Simulation summary

r2SCAN run on Nb4SnGeB2 in No. 187 finished: CIELAB lightness L* = 73, a* (CIELAB colour) = 0.00, color parameter b* = -4, CIELAB chroma C* = 4
r2SCAN run on BaAu4In6 in No. 187 finished: CIELAB lightness L* = 87, a* (CIELAB colour) = 2, color parameter b* = 2, CIELAB chroma C* = 3
r2SCAN run on Zr2TiV in No. 225 finished: CIELAB lightness L* = 73, a* (CIELAB colour) = 4, color parameter b* = -4, CIELAB chroma C* = 5
r2SCAN run on ScMnCo4 in No. 216 finished: CIELAB lightness L* = 81, a* (CIELAB colour) = 2, color parameter b* = 1, CIELAB chroma C* = 2
r2SCAN run on Pt3Se4 in Fd-3m finished: CIELAB lightness L* = 79, a* (CIELAB colour) = -5, color parameter b* = 8, CIELAB chroma C* = 9
r2SCAN run on Ca3CuAl3Si2 in No. 189 finished: CIELAB lightness L* = 81, a* (CIELAB colour) = -1, color parameter b* = 4, CIELAB chroma C* = 4
r2SCAN run on Ni2Al9 in P21/c finished: CIELAB lightness L* = 88, a* (CIELAB colour) = -1, color parameter b* = -1, CIELAB chroma C* = 2
r2SCAN run on PdZn3 in No. 59 finished: CIELAB lightness L* = 85, a* (CIELAB colour) = 0.00, color parameter b* = 22, CIELAB chroma C* = 22